With DFT (LDA), we obtain for SnCdO2 in P4/nmm, No. 129 a calculated minimum direct band gap of 1.310 eV.

Calculations on TiWO4 in I-4m2 (-1.5% biaxial strain in the (001) plane) with DFT (PBEsol) yield a calculated band gap of 0.00 eV.

Calculations on Ga2NP in P3m1, No. 156 with DFT (PBE) yield a lattice parameter along the a axis of 3.555 Å, a c of 5.899 Å, a mass per unit volume of 4.744 g/cm³ and an avg. NN distance rNN of 2.090 Å.

Calculations on Zn4CdAu2Pt in R-3m, No. 166 with MACE-MPA-0 (machine-learned potential) yield a mean atomic volume of 16.3 Å3/atom.

With DFT (PBE), we obtain for κ-AlFe3C (uniaxially strained by +1.5% along [001]) a calculated band gap of 0.00 eV.

Calculations on ordered Ta0.75Nb0.25S1.75Se0.25 in P3m1, No. 156 with DFT (PBE) (remark: doubtful) yield a density of states N(E) averaged over approximately EF ± 0.4 eV of 0.645 states/eV per atom.

Calculations on ZrCl4 in P2/c, No. 13 (uniaxial ε_[100] = -3%, ε⊥ = 0) with r2SCAN+rVV10 (remark: doubtful) yield an electron band mass of 2.99 m₀.

With MACE-MPA-0 (machine-learned potential), we obtain for Bi2RuFeO6 in R3 (remark: without LO-TO splitting) a maximum zone-center phonon frequency (no LO-TO splitting) of 394 cm⁻¹.

Calculations on GaAl2LaO6 in R3, No. 146 with MACE-MPA-0 (machine-learned potential) yield a B0 of 181 GPa.

Calculations on SnGeSi6 in P-42m (at 2 GPa) with SevenNet-0 (machine-learned potential) yield a frequency of the lowest Γ-point optical mode (negative values denote imaginary frequencies) of 106.5 cm⁻¹.

With SevenNet-l3i5+D3(BJ) (machine-learned potential), we obtain for ordered Ba0.5Sr0.5HfO3 in Amm2, No. 38 (remark: doubtful; without LO-TO splitting) a maximum zone-center phonon frequency (no LO-TO splitting) of 762 cm⁻¹.

Calculations on GaIn5As5Sb in P3m1, No. 156 with PET-MAD-S 1.6 (machine-learned potential) (remark: without LO-TO splitting) yield a maximum zone-center phonon frequency (no LO-TO splitting) of 246 cm⁻¹.

Calculations on ordered CaBr1.5Cl0.5 in Pm, No. 6 (uniaxially strained by +2.4% along [001]) with DFT (PBEsol) (remark: doubtful) yield a mh* (harmonic average over directions) of 1.578 m₀.

With DFT (PBE), we obtain for CsCl-type AlIr an isotropic Poisson ratio (VRH) of 0.329, a longitudinal sound velocity vl (polycrystalline) of 5.134 km s⁻¹, a polycrystalline transverse sound velocity of 2.592 km s⁻¹ and an elastic Debye temperature θD of 361.3 K.

Calculations on NiCoSi4 in R-3m, No. 166 (uniaxially strained by +1% along [1-100]) with SevenNet-0 (machine-learned potential) yield a mean atomic volume of 13.1 Å3/atom.

Calculations on ordered Zr0.25Hf0.75O2 in I-42d, No. 122 with MACE-MPA-0 (machine-learned potential) yield a B0 of 162 GPa.

With GFN1-xTB (tight binding), we obtain for SnGeSi in Cm (+1.6% biaxial strain in the (001) plane) an energy relative to the unstrained structure of 4.043 meV per atom and a direction-averaged in-plane stress σip (positive for tension) of 1.558 GPa.

Calculations on ordered W0.5Mo0.5O2 in P-6m2, No. 187 ((0001)-plane biaxial strain: -1%) with HSE06@PBE yield a calculated band gap of 1.46 eV.

With DFT (PBE), we obtain for Co7Pt2Fe2Mn in Pmm2, No. 25 a maximum distance from Pt to its first-shell neighbors of 2.773 Å.

Calculations on ordered Al1.5Ga0.5O3 in R3, No. 146 with DFT (PBE) yield a mean atomic volume of 9.0 Å3/atom.

With DFT (PBEsol), we obtain for ordered Sc0.75Al0.25N in R-3m, No. 166 (uniaxially strained by -1% along [11-20]) an energy relative to the unstrained structure of 1.346 meV per atom and a σ (uniaxial, tension positive) of -3.981 GPa.

Calculations on VBC in P-6m2, No. 187 ((11-20)-plane biaxial strain: +1.2%) with RPBE yield a density of states N(E) averaged over approximately EF ± 0.2 eV of 0.612 states/eV per atom and a Fermi velocity averaged over the Fermi surface of 4.206 10⁵ m/s.

With MACE-MPA-0 (machine-learned potential), we obtain for Sn4La3 in Cmcm, No. 63 (uniaxially strained by -1.5% along [010]) a mean atomic volume of 30.8 Å3/atom.

With rVV10, we obtain for ZnSnS2 in P4mm, No. 99 (at a pressure of 2 GPa) (remark: doubtful) a density of states N(E) averaged over approximately EF ± 0.4 eV of 0.204 states/eV per atom.